{"formula": "HCHO adsorbed on the (0001) face of ruthenium with an existing adlayer of 2.5 acac/nm²", "case": "1.59 nm² cell, acac: acetylacetonate", "xc": "rev-vdW-DF2", "remark": "this method missed its lab check on clean surfaces", "adsorption energy, with more negative values meaning stronger binding [eV]": -1.34}